Calculated properties

Al1 B2 Co2 [Cmmm], (111) face by RPBE (remark: on (111), nearest to B) -> barrier to splitting gaseous N2 in RPBE 1.90 eV, energy of N2's fragments side by side in RPBE -0.06 eV
Eu3 Ga1 O1 [P21/m], (10-1) face by RPBE (remark: on (10−1), with the saddle 0.73 eV below the gas) -> barrier to splitting gaseous N2 in RPBE 0.00 eV
Fe8 Mn3 Si5 [Pm-3m], (110) face by RPBE (remark: on the MnFe2Si side of (110), next to Fe and Mn) -> barrier to splitting gaseous N2 in RPBE 0.99 eV
In1 La1 Ni1 [Pnma], (101) face by RPBE (remark: on (101), with the saddle 0.17 eV below the gas) -> barrier to splitting gaseous N2 in RPBE 0.00 eV
Sc2Ni3Ga [P63/mmc], (10-12) surface by RPBE (remark: on (10−12), next to Ni and Sc) -> barrier to splitting gaseous N2 in RPBE 0.36 eV, barrier to splitting adsorbed N2 in RPBE 0.86 eV, transition-state energy for splitting N2 in RPBE 0.36 eV, energy of N2's fragments side by side in RPBE -0.53 eV
Co1 Re3 [P63/mmc], (0001) face by RPBE (remark: on (0001), next to Co and Re) -> barrier to splitting gaseous N2 in RPBE 0.44 eV, barrier to splitting adsorbed N2 in RPBE 0.82 eV, transition-state energy for splitting N2 in RPBE 0.44 eV, energy of N2's fragments side by side in RPBE -0.37 eV
Co3 Ga1 Ta2 [P63/mmc], (10-12) face by RPBE (remark: on (10−12), next to Co and Ta) -> barrier to splitting gaseous N2 in RPBE 0.35 eV, barrier to splitting adsorbed N2 in RPBE 1.02 eV, energy of N2's fragments side by side in RPBE -1.73 eV
Pt3 Sc4 Sn1 [P4/mmm], (100) face by RPBE (remark: on the ScPt side of (100), next to Pt and Sc) -> barrier to splitting gaseous N2 in RPBE 0.66 eV